DFT results

When a Sn dopant on a Ge site (4-fold site) in GaCo4Y2Ge3 (space group C222, No. 21) (1 in 9) is calculated with GAM (remark: doubtful: it includes the strain energy of another functional's geometry), the substitution energy is 0.57 eV.

When a Sn dopant on a Sb site (site 4 of 5) in Al3Ga3PSb5 (space group Pmm2, No. 25) (1 in 10) is calculated with GGA-PBEsol, the substitution energy is 0.76 eV.

When a Zn dopant on a Si site in Ni2MoSi2 (space group P4/mbm, No. 127) (1 in 12) is calculated with PET-OMat-S (machine-learned potential), the substitution energy is 0.77 eV.

We ran HSE on a Pb dopant on a Hg site in HgCd2Te3 (space group Cc, No. 9) (1 in 6) and found that its substitution energy is 0.36 eV.

We ran LDA on a Mg dopant on a Ge site in perovskite ZnGeO3 (space group Pnma, No. 62) (1 in 8) (remark: doubtful: it includes the strain energy of another functional's geometry) and found that its substitution energy is 1.04 eV.

When a Ge dopant on a Si site (site 7 of 8) in Ni6CoRuSi8 (space group Pm, No. 6) (1 in 16) is calculated with r2SCAN+rVV10, the substitution energy is 0.55 eV.

We ran GGA-PBEsol on an Ag dopant on an Ir site in IrY2Si2 (space group C2/m, No. 12) (1 in 6) and found that its substitution energy is 1.69 eV.

We ran LAK on a Ga dopant on a B site (site 1 of 3) in MoW2NbB4 (space group Amm2, No. 38) (1 in 12) (remark: doubtful: it includes the strain energy of another functional's geometry) and found that its substitution energy is 3.03 eV.

We ran r²SCAN on a Fe dopant on a Pt site (14-fold site) in Ni4Pt3Ge4 (space group P3m1, No. 156) (1 in 9) (remark: doubtful) and found that its substitution energy is 0.67 eV.

We ran PET-OMat-S (machine-learned potential) on a Mn dopant on a Ru site in Ru4YLa (space group F-43m, No. 216) (1 in 16) and found that its substitution energy is -0.21 eV.

When a P dopant on an O site in Ba3SiO (space group Imma, No. 74) (1 in 6) is calculated with AM05, the substitution energy is 4.59 eV.

When Be substituting for Pb in rock-salt PbSe (space group Fm-3m) (1 in 16) is calculated with optPBE-vdW, the substitution energy is 0.44 eV.

When Ti substituting for Ta in Ba3LaTa2O9 (space group P-3m1) (1 in 6) is calculated with r²SCAN, the substitution energy is -1.63 eV.

When a Pb dopant on a Sn site (6-fold site) in Sn4PdIr2 (space group R-3m, No. 166) (1 in 16) is calculated with HSE, the substitution energy is 0.55 eV.

We ran LDA on a Ta dopant on a Sn site in SnIr (space group P-3m1, No. 164) (1 in 18) (remark: doubtful: it includes the strain energy of another functional's geometry) and found that its substitution energy is 0.03 eV.

When an Al dopant on a Zn site (site 1 of 2) in Zn2Sr2As3 (space group C2/m, No. 12) (1 in 12) is calculated with PET-OMat-S+D3(BJ) (machine-learned potential), the substitution energy is -0.19 eV.